Simulation summary

TiN(100) (clean surface), RuO4 adsorbed on a full inhibitor layer of hexanethiol (bound by HexSH → C6H13S* + ½ H2; 5.6 per nm²), 1.78 nm² supercell / r2SCAN+rVV10 / shortest distance from the molecule's O to an inhibitor's H 2.34 Å / z(Ru, precursor) − z(top heavy atom, undisturbed layer) 2.1 Å / net molecular charge in the adsorbed state (Bader partitioning) -0.36 e
Ru (0001), bare, RuO4 adsorbed on a full inhibitor layer of butanoic acid (bound by nPrCOOH → C4H7O2* + ½ H2; 6.3 per nm²), 1.57 nm² supercell / r2SCAN+rVV10 (remark: it binds more strongly between the inhibitors; the adsorbed precursor is ionized, so this holds only at about one per cell) / shortest distance from the molecule's O to an inhibitor's H 2.33 Å / z(Ru, precursor) − z(top heavy atom, undisturbed layer) 2.3 Å / net molecular charge in the adsorbed state (Bader partitioning) -0.50 e